Calculated properties

At the PBEsol on r2SCAN geometries level, Ag_i diffusion in Zr in No. 194 (remark: the same calculation in r2SCAN missed its lab check) shows a highest saddle-point energy relative to the substitutional solute of 2.50 eV.
At the r2SCAN meta-GGA level, Cu_i diffusion in Ta in No. 229 (remark: this method missed its lab check) shows a highest saddle-point energy relative to the substitutional solute of 2.79 eV.
According to r2SCAN meta-GGA, Si_i diffusion in Nb in No. 229 (remark: this method missed its lab check) has a highest saddle-point energy relative to the substitutional solute of 2.78 eV.
At the optB86b-vdW on r2SCAN geometries level, Co_i diffusion in W in No. 223 (remark: the same calculation in r2SCAN missed its lab check) shows a highest saddle-point energy relative to the substitutional solute of 4.51 eV.